## TiVC2 [No. 166]
r²SCAN-L results
mean density of states in a window of roughly ±0.2 eV centred on EF: 0.430 states/eV per atom
Fermi-surface average of vF: 4.013 10⁵ m/s
direction-averaged Drude plasma frequency: 4.699 eV
unscreened plasma energy in the basal plane: 4.639 eV
ωp ∥ c: 4.817 eV
(ρλ)_avg over directions: 10.34 10⁻¹⁶ Ω m²

## titanium disulfide (TiS2) [No. 136], at 2 GPa
GGA-PBEsol results
mean density of states in a window of roughly ±0.2 eV centred on EF: 0.142 states/eV per atom

## V6IrGa [No. 200]
HSE06 hybrid DFT results
mean density of states in a window of roughly ±0.2 eV centred on EF: 0.665 states/eV per atom
VRH shear modulus G: 95.67 GPa
VRH Young's modulus: 252.3 GPa
elastic stiffness constant C11: 414.7 GPa
elastic stiffness constant C12: 140.1 GPa
elastic stiffness constant C44: 74.85 GPa

## Zr3ZnPtNiAl3 [No. 174]
HSE06 hybrid DFT results
remark: doubtful: the average over energy may be far from the value at the Fermi level itself, and can even change the other way
mean density of states in a window of roughly ±0.2 eV centred on EF: 0.343 states/eV per atom

## TaRh2Al [No. 123]
AM05 results
mean density of states in a window of roughly ±0.2 eV centred on EF: 0.504 states/eV per atom
Fermi-surface average of vF: 5.899 10⁵ m/s

## Ti2Ge [No. 129]
r2SCAN meta-GGA results
mean density of states in a window of roughly ±0.2 eV centred on EF: 0.846 states/eV per atom

## YZrLi2 [No. 225]
TM results
mean density of states in a window of roughly ±0.2 eV centred on EF: 1.326 states/eV per atom
Fermi-surface average of vF: 2.321 10⁵ m/s

## Ni5In [Cmmm]
r²SCAN+rVV10 results
mean density of states in a window of roughly ±0.2 eV centred on EF: 0.941 states/eV per atom
spin polarisation in the vicinity of the Fermi level: -62.30 %
maximum spin magnetic moment on a single atom: 0.605 μ_B

## TiPtS2Se2 [No. 156], ε = -3% along [1-100], all other strain components zero
TM results
mean density of states in a window of roughly ±0.2 eV centred on EF: 0.156 states/eV per atom

## Sn3C [No. 166]
rVV10 results
mean density of states in a window of roughly ±0.2 eV centred on EF: 0.393 states/eV per atom

## AgAuCuSbSe4 [No. 16], fixed AgAuCuSbTe4 cell
r2SCAN meta-GGA results
mean density of states in a window of roughly ±0.2 eV centred on EF: 0.764 states/eV per atom

## YNiNS [No. 166]
HSE06+D3(BJ) results
mean density of states in a window of roughly ±0.2 eV centred on EF: 0.232 states/eV per atom

## Hf3SnC [No. 221]
MS0 results
mean density of states in a window of roughly ±0.2 eV centred on EF: 0.695 states/eV per atom

## TaRu4Al3 [No. 47]
WC results
mean density of states in a window of roughly ±0.2 eV centred on EF: 0.577 states/eV per atom

## Cd2Pb2BiAs3 [C2]
optB88-vdW results
mean density of states in a window of roughly ±0.2 eV centred on EF: 0.122 states/eV per atom

## TiNiPtAl [No. 216]
HSE06 hybrid DFT results
mean density of states in a window of roughly ±0.2 eV centred on EF: 0.562 states/eV per atom
Fermi-surface average of vF: 4.086 10⁵ m/s